ZrSnS4 (P21), V substituting for Zr, 1 in 4 by WC => net spin moment of the cell 1 μB, largest spin moment on one atom 0.964 μB
BaInAlTe4 (P4/nbm), (100) surface plane, slab thickness = 12.8 Å by DFT-HSE06 => ionization energy 5.96 eV